Calculated properties

- Li2Na3O5Sb in #12: r2SCAN magnetic moment 0.0 μB per atom
- TaAlSi in Cmcm: PBEsol magnetic moment 0.0 μB per atom
- CaMgSi in #62, (100) face: r2SCAN surface energy 0.9 J/m²
- AlC2Ta3 in #160, (0001) face: r2SCAN surface energy 2.6 J/m²